Simulation summary

[PET-OMat-S (machine-learned potential)] tetragonal lanthanum carbide(001), 6.5 Å slab: surface formation energy = 0.9 J m⁻²
[DFT-PBE] tetragonal hafnium tantalum niobium carbide (HfTaNbC3) in No. 107, (110)-oriented surface, 6.8 Å slab: surface formation energy = 1.5 J m⁻²
[DFT-PBEsol] cubic zinc telluride(110), 4.4 Å slab (remark: doubtful: it includes the strain energy of another functional's geometry): surface formation energy = 0.3 J m⁻² [lab value: surface energy = 0.56 J/m² ((110) face, fracture energy, fracture experiments)]
[DFT-r2SCAN] WC-type NbN in P-6m2, (11-20) surface, 5.9 Å film (remark: doubtful: it includes the strain energy of another functional's geometry): surface formation energy = 3.1 J m⁻²
[DFT-PBE] rhombohedral scandium niobium cobalt antimonide (ScNbCo2Sb2) in No. 160, (11-20)-oriented surface, 6.3 Å slab (remark: doubtful: it includes the strain energy of another functional's geometry): surface formation energy = 1.6 J m⁻²
[MACE-MPA-0 (machine-learned potential)] Mo3CP2 in R32, (10-10) surface, 7.8 Å film: surface formation energy = 2.1 J m⁻²
[DFT-PBE] trigonal ordered Mg0.5Zn0.5Se(11-20) in No. 156, 4.1 Å slab: surface formation energy = 0.3 J m⁻²
[DFT-PBE] orthorhombic ordered FeSe0.5Te0.5(100) in No. 59, 7.8 Å slab (remark: doubtful: it includes the strain energy of another functional's geometry): surface formation energy = 0.2 J m⁻²
[SevenNet-l3i5+D3(BJ) (machine-learned potential)] M'-yttrium orthotantalate(010), 16.6 Å slab: surface formation energy = 0.9 J m⁻²
[DFT-PBE] hexagonal Ti2PBr(11-20) in No. 187, 8.4 Å slab: surface formation energy = 1.1 J m⁻²
[DFT-r2SCAN] tetragonal magnesium ditantalate (MgTa2O6) in No. 136, (001)-oriented surface, 18.4 Å slab (remark: doubtful: it includes the strain energy of another functional's geometry): surface formation energy = 2.4 J m⁻²
[BLYP] zinc-blende gallium(III) nitride(110) in No. 216, 8.0 Å slab (remark: doubtful: it includes the strain energy of another functional's geometry): surface formation energy = 1.5 J m⁻²
[DFT-PBE] rhombohedral cadmium indium aluminum oxide (CdInAlO4) in No. 160, (11-20)-oriented surface, 8.4 Å slab: surface formation energy = 0.8 J m⁻²
[PET-MAD-S 1.6 (machine-learned potential)] tetragonal NbSiAs(100) in No. 129, 7.0 Å slab: surface formation energy = 2.0 J m⁻²
[DFT-PBEsol] orthorhombic scandium platinum silicide (Sc2Pt3Si2) in No. 55, (010)-oriented surface, 13.0 Å slab: surface formation energy = 2.0 J m⁻²
[DFT-PBE] zinc-blende cuprous chloride(110) in No. 216, 9.4 Å slab: surface formation energy = 0.0 J m⁻²
[DFT-PBE] hexagonal Nb-Al compound NbAl(11-20) in No. 187, 5.9 Å slab: surface formation energy = 1.8 J m⁻²
[DFT-PBE] orthorhombic tantalum(V) oxide (Ta2O5) in No. 65, (010)-oriented surface, 6.5 Å slab: surface formation energy = 0.7 J m⁻²
[SevenNet-l3i5 (machine-learned potential)] orthorhombic magnesium cadmium zinc oxide (MgCdZn2O4) in No. 38, (010)-oriented surface, 3.9 Å slab: surface formation energy = 2.3 J m⁻²
[MACE-MPA-0 (machine-learned potential)] β-molybdenum diboride(11-20) in No. 166, 7.5 Å slab: surface formation energy = 3.1 J m⁻²
[PET-MAD-S 1.6 (machine-learned potential)] rhombohedral strontium disilicide (SrSi2) in No. 166, (11-20)-oriented surface, 9.7 Å slab: surface formation energy = 1.0 J m⁻²
[DFT-r2SCAN] CuPt-type In0.5Ga0.5P(11-20), 4.0 Å slab: surface formation energy = 0.6 J m⁻²
[rigid-ion Morse (force field)] GeTiO4 in Cmmm, (100) surface, 13.0 Å film: surface formation energy = 1.8 J m⁻²
[rigid-ion Morse (force field)] monoclinic scandium orthoaluminate (ScAlO3) in No. 12, (100)-oriented surface, 12.5 Å slab: surface formation energy = 1.0 J m⁻²
[DFT-PBE] monoclinic LiSbSe2(010) in No. 8, 5.7 Å slab: surface formation energy = 0.1 J m⁻²
[r2SCAN+D3(BJ)-ATM] In2CO in R3m, (11-20) surface, 5.5 Å film (remark: doubtful: it includes the strain energy of another functional's geometry): surface formation energy = 1.2 J m⁻²
[r2SCAN+rVV10] cubic Rb2SbCl6(111) in No. 225, 17.5 Å slab: surface formation energy = 0.2 J m⁻²
[MACE-MPA-0 (machine-learned potential)] hexagonal HgSbTe2(11-20) in No. 187, 7.7 Å slab: surface formation energy = 0.0 J m⁻²
[MACE-MPA-0 (machine-learned potential)] rhombohedral Al2CS(11-20) in No. 160, 6.9 Å slab: surface formation energy = 1.1 J m⁻²
[DFT-PBEsol] rhombohedral ordered InP0.5Sb0.5(11-20) in No. 166, 3.9 Å slab: surface formation energy = 0.5 J m⁻²
[PET-MAD-S 1.6 (machine-learned potential)] zinc-blende aluminium arsenide(110) in No. 216, 10.1 Å slab: surface formation energy = 0.8 J m⁻²
[DFT-PBE] cubic Ba-Hg compound BaHg(110) in No. 221, 17.3 Å slab (remark: doubtful: it includes the strain energy of another functional's geometry): surface formation energy = 0.4 J m⁻²